Simulation summary

With r2SCAN+rVV10, we obtain for CF2 on hydroxylated wz-ZnO(10-10) (3.0 terminal OH, 3.0 bridging OH, 3.0 H2O per nm²) (coverage 0.75 × 10¹⁴ cm⁻², molecular state) (remark: at best metastable, as a reacted form is lower in r2SCAN+rVV10; a bond of the surface opens) a shortest C_ads–Zn_surf bond distance of 1.99 Å, a shortest C_ads–O_surf bond distance of 1.36 Å and a largest-magnitude change in C-F bond length on adsorption (signed) of 0.117 Å. Calculations on GaEt3 adsorbed on bare amorphous InGaZnO4 (coverage 0.86 × 10¹⁴ cm⁻², molecular state) with r2SCAN+rVV10 (remark: partly dissociated, with a bond stretched by over 18%; one small patch, and a learned potential made the glass; at best metastable, as a reacted form is lower in r2SCAN+rVV10) yield a shortest C_ads–Zn_surf bond distance of 2.05 Å, a shortest Ga_ads–O_surf bond distance of 1.94 Å, a largest-magnitude change in Ga-C bond length on adsorption (signed) of 0.529 Å, a largest-magnitude change in C-H bond length on adsorption (signed) of 0.016 Å and a largest Δr(C–C) upon adsorption of 0.010 Å. Calculations on C2H2 adsorbed on the Ir(111) surface precovered with 15.5 × 10^14 Zn atoms/cm² (surface cell area 1.03 nm²) with rev-vdW-DF2 yield a smallest bond length between C of the adsorbate and Zn of the surface of 2.01 Å, a C–H bond length in the adsorbate of 1.10 Å and an intra-adsorbate C–C bond length of 1.37 Å.